{"formula": "AlNa2BS4", "sg": "I-4", "xc": "r2SCAN+rVV10", "formation enthalpy [eV/atom]": -1.12}
{"formula": "orthorhombic InLaO3", "xc": "DFT-HSE06", "computed smallest direct gap [eV]": 4.31}
{"formula": "β-Mg2Si", "xc": "r2SCAN+rVV10", "min. optical phonon freq. (Γ point) [cm⁻¹]": 267, "highest Γ-point phonon frequency including LO–TO splitting [cm⁻¹]": 356}
{"formula": "TaK2SbO6", "sg": "R-3m", "xc": "G0W0 with spin-orbit coupling", "computed E_gap [eV]": 3.71}
{"formula": "PdLi2P", "sg": "F-43m", "xc": "PBEsol with the coupling to phonons", "Sommerfeld constant γ [mJ/(mol K²)]": 5.75}
{"formula": "CuAgCs2I4", "sg": "P-4m2", "xc": "r2SCAN+rVV10", "static k value": 6.7}
{"formula": "InRh2La2", "sg": "P4/mbm", "xc": "PBEsol, Reuss's bound at 300 K", "bulk modulus in the Reuss approximation at 300 K calculated with the PBEsol functional [GPa]": 86}
{"formula": "AlCuSeS", "sg": "Pmm2", "case": "temperature: 300, carriers: holes, doping: 19", "xc": "AMSET in r2SCAN with spin-orbit coupling", "AMSET-calculated hole mobility μ_h at 300 K [cm2/V·s]": 60, "thermoelectric power from AMSET for 10¹⁹ holes/cm³ at 300 K [uV/K]": 333, "AMSET-calculated p-type power factor maximized over carrier concentration at 300 K [μW/(cm K²)]": 12.8}
{"formula": "SnS2", "sg": "Pc", "xc": "a calculation of effective masses (r2SCAN on HSE06+D3's structure, without spin-orbit coupling)", "effective hole mass m_h* along the direction of smallest mass [m0]": 0.62, "vertical energy spacing from the valence band edge to the next band below [eV]": 0.00, "smallest vertical gap to the next band up among states near the conduction band edge [eV]": 0.00, "closest approach in energy of the top valence band to the next lower band around the VBM [eV]": 0.00, "splitting between the spin-up and spin-down conduction band minima [eV]": 0.00, "depth of the highest opposite-spin valence state below the valence band maximum [eV]": 0.00}
{"formula": "Li3Br3Cl2O4", "sg": "C2", "xc": "r2SCAN+rVV10", "total magnetic moment per atom [μB per atom]": 0.00}
{"formula": "Co2Cu3Li5O10", "sg": "C2/m", "xc": "derived from harmonic phonons (r2SCAN+U, with PBEsol+U's Born charges)", "C_V/V (r2SCAN+U, harmonic, T = 298 K) [MJ/(m³·K)]": 3.70}
{"formula": "Na3Li2ReO6", "sg": "C2/m", "xc": "DFT-r2SCAN", "electron density-of-states effective mass [m0]": 4.25, "electron effective mass in the lightest direction [m0]": 2.08, "maximum directional electron effective mass [m0]": 2.97, "CB to CB+1 separation ΔE at the CBM k-point [eV]": 0.32, "hole density-of-states effective mass [m0]": 11.72, "effective hole mass m_h* along the direction of smallest mass [m0]": 2.78}